DFT results

tetragonal Pb3MgS2SeTe (space group I4mm), -0.8% [110] uniaxial strain by PBEsol -> lowest photon energy hν with α ≥ 10 μm⁻¹ 1.403 eV, reflectivity at 589 nm 49.02 %, refractive index at 589 nm 4.783, k at 589 nm 2.022, refractive index at 193 nm 1.240, k at 193 nm 1.965
monoclinic TaCsAs2O8 (space group C2/m) by HSE06 -> a 8.967 Å, b 5.460 Å, unit-cell edge length c 9.141 Å, mass density 4.398 g/cm^3, average nearest-neighbor distance 1.822 Å, conventional-cell β 93.34 °
tetragonal Hg3SeTe2 (space group I-4m2), strained +2.4% in shear between [100] and [001] by MS2 -> ΔE vs. the undeformed cell 1.138 meV/atom, shear stress 0.475 GPa
UPdCu4 (space group F-43m) by MACE-MPA-0 (machine-learned potential) -> volume per atom 14.8 A^3/atom
cubic silver tetracyanoborate (space group P-43m) by GLLB-SC (remark: doubtful) -> harmonic average of the effective mass of holes over crystal directions 4.391 m₀
trigonal ZnMg5STe5 (space group P3m1) by PBEsol -> formation energy per atom -0.82 eV per atom
CrIr2Te4 (space group C2/m) by PBEsol -> mean density of states in a window of roughly ±0.2 eV centred on EF 0.496 states/eV per atom, spin polarization P close to the Fermi level 35.25 %, largest atomic spin magnetic moment 3.211 μ_B
KNp2Te6 (space group Immm) by PBEsol (remark: doubtful: the k-mesh, or the interpolation on it, may be too coarse) -> net spin moment 0.68 μB/atom
LaOs2Zn2C (space group P4/mmm) by HSE06 -> formation energy per atom -0.19 eV per atom
orthorhombic lanthanum scandate (space group Imma) by MACE-MPA-0 (machine-learned potential) -> bulk modulus B0 149 GPa
BaEuAg2Cu2Ge4 (space group C222), +2% uniaxial strain along [001] by HISS (remark: doubtful) -> mean density of states in a window of roughly ±0.2 eV centred on EF 0.294 states/eV per atom
rhombohedral AuRuF6 (space group R-3m) by MGGAC -> net spin moment 0.38 μB/atom
rhombohedral Al3Ag4La (space group R-3m) by PBEsol -> volume per atom 19.1 A^3/atom
monoclinic Sc5RbTe4Se4 (space group Cm), +3.6% (001) biaxial strain by r2SCAN -> a 21.54 Å, b 4.182 Å, unit-cell edge length c 9.868 Å, mass density 4.423 g/cm^3, average nearest-neighbor distance 2.842 Å, minimum distance from Rb to its nearest neighbors 3.689 Å
rhombohedral Zn2Mg2S3Se (space group R3m) by r2SCAN -> formation energy per atom -1.24 eV per atom
rhombohedral Ni2PtTe3Se3 (space group R3), at the lattice parameters of PtPd2Te3Se3 by PBEsol+DMFT -> largest local d moment surviving at long times in the paramagnet 0.095 μ_B, largest unscreened (instantaneous) d-shell local moment 1.047 μ_B, quasiparticle mass renormalisation 1.147